DFT results

Sc2ZrTe4 (space group C2/m) was studied in r2SCAN+rVV10, where its volume per atom equals 28.2 Å³/atom.

rhombohedral PdCoO2(01-12) grown on tetragonal TmOI(001) was studied in r2SCAN+rVV10, where its minimum distance across the interface d_min equals 3.21 Å and its interface dipole (ID) equals 0.507 eV.

Within r2SCAN+rVV10, Fm-3m MgS(100) on Pbcm TlF(100) is found to have a work of separation of 0.416 J m⁻², a minimum distance across the interface d_min of 1.97 Å and an interface dipole (ID) of 1.30 eV.

Within r2SCAN+rVV10, hexagonal V2AlC(0001) grown on tetragonal CuGaS2(110) is found to have a minimum distance across the interface d_min of 2.28 Å and an interface dipole (ID) of 0.299 eV.

Fm-3m KCl(100) on P42/mnm GeO2(100) was studied in r2SCAN+rVV10, where its work of separation equals 0.341 J m⁻², its minimum distance across the interface d_min equals 2.69 Å and its interface dipole (ID) equals -0.632 eV.

Within r2SCAN with HSE06 band edges, the Nb5Si3/Ge(111) contact is found to have an electron Schottky barrier of 0.606 eV and a hole Schottky barrier of 0.0469 eV.

Within r2SCAN+rVV10, hexagonal MnSb(10-10) grown on tetragonal ZnSiAs2(101) (remark: this method failed a lab check: work of separation) is found to have a work of separation of 0.982 J m⁻².

Within r2SCAN+rVV10, the W(110)/monolayer SnSe2 junction (remark: the sheet didn't stay whole) is found to have an ideal work of separation (unrelaxed) of 6.27 J m⁻², a monolayer–substrate separation of 1.93 Å, a WF of the contact of 5.02 eV and a change in vacuum level upon adsorption of the 2D material of 0.411 eV.